formula, space group, theory, volume [Å³ per atom]
LiNiC2O6, R-3, DFT-r2SCAN, 8.8